First-principles data

Crystal & Symmetry & Method & Result \\
\hline
BaCd$_{4}$Al$_{12}$TeSe$_{8}$S$_{12}$ & Fmm2, orthorhombic & r²SCAN & theoretical E$_{g}$ 2.23 eV \\
Ta$_{3}$AsSe & I4mm, tetragonal & r2SCAN+rVV10 & heat of formation -0.53 eV/atom \\